Crystal, System, Functional, Remark, "Field-induced polarization perpendicular to the film at 1 MV/cm, for the softer field polarity [μC cm⁻²]", Electrostatic energy density stored at 1 MV/cm in the dielectrically softer direction along the film normal [J/cm³]
perovskite KNbO3, "(110) film at -2% biaxial strain, space group Amm2, pseudocubic axes a ≤ b, single domain at 0 K and fixed strain", DFT-LDA, "the same calculation in r2SCAN+rVV10 missed its lab check; the cell is polar, so this may be a frozen ferroelectric's response; r2SCAN+rVV10 missed a lab check of how strain shifts anatase's soft mode", 3.64, 1.86